| formula | space group | functional | electron mass m* in the basal (ab) plane [m_e] | effective mass of electrons along the crystallographic c axis [m_e] |
|---|---|---|---|---|
| Ca8As5H | I-4 | r2SCAN+rVV10 | 2.9 | 1.8 |